DFT results

Au₂GaY₃ (space group P4/mmm) was studied in DFT-PBEsol, where its frequency of the lowest Γ-point optical mode (negative values denote imaginary frequencies) equals 47.50 cm⁻¹, its phonon resistivity ρ_ph perpendicular to c at T = 300 K equals 39.68 micro-ohm cm, its 300 K lattice-scattering resistivity along c equals 55.43 micro-ohm cm, its λ_e-ph equals 0.506 and its electronic mean free path ℓ at 300 K equals 4.359 nm.
Al₃As₄GaIn₂P₂ (space group Cm) (at 1 GPa) was studied in evGW@r2SCAN, where its theoretical band gap equals 1.6 eV.
Within HSEsol+SOC, CGeSi₂ (space group P3m1) is found to have a density of states within about 0.4 eV of the Fermi energy of 0.127 states/eV per atom.
Within DFT (r2SCAN), AgSn₂ (space group I4/mcm) is found to have a density of states within about 0.4 eV of the Fermi energy of 0.392 states/eV per atom.
Within mBEEF, CMn₂ (space group I4/mcm) is found to have an E_f of 0.3 eV atom⁻¹.
C15 Co₂Ta (space group Fd-3m) was studied in MS0, where its E_f equals -0.3 eV atom⁻¹.
Within DFT-PBEsol, AlGaN₃Sc (space group Imm2) (uniaxial strain ε = +1.5% along [010]) is found to have a frequency of the lowest Γ-point optical mode (negative values denote imaginary frequencies) of 71.06 cm⁻¹.
MgO₃Zr (space group R-3c) was studied in evGW@r2SCAN, where its theoretical band gap equals 6.6 eV.
ordered Al₀.₇₅Ga₀.₂₅O (space group P1) (uniaxial strain ε = -1.2% along [001]) was studied in GW (G₀W₀@HSE06), where its theoretical band gap equals 4.5 eV.
GeRu₅ (space group P2/m) (uniaxial strain ε = +2% along [010]) was studied in DFT-PBEsol (remark: doubtful: it relaxed to a cell whose proportions differ from the given one's by over 8%), where its volume equals 14 Å^3/atom.
Within DFT (LDA), VMo3 (space group Fm-3m) (remark: without LO-TO splitting) is found to have a highest optical phonon frequency at Γ of 279 cm⁻¹.
ThCr2Si2-type LaCo2P2 (space group I4/mmm) (at 2 GPa) was studied in DFT (r2SCAN), where its frequency of the lowest Γ-point optical mode (negative values denote imaginary frequencies) equals 122.4 cm⁻¹.
Within MACE-MPA-0 (machine-learned potential), ordered Zn₀.₅Hg₀.₅Se (space group Cm) (uniaxial strain ε = -1% along [001]) is found to have a frequency of the lowest Γ-point optical mode (negative values denote imaginary frequencies) of 18.55 cm⁻¹.
Within hybrid DFT (HSE06), CuRhScSi (space group F-43m) is found to have a bulk modulus B of 158 GPa.
Within DFT-PBEsol, OS₇Si₄ (space group P1) is found to have a frequency of the lowest Γ-point optical mode (negative values denote imaginary frequencies) of 58.04 cm⁻¹.
Within PET-OMAD-S (machine-learned potential), SrHg2Sn2 (space group I4/mmm) (remark: without LO-TO splitting) is found to have a highest optical phonon frequency at Γ of 139 cm⁻¹.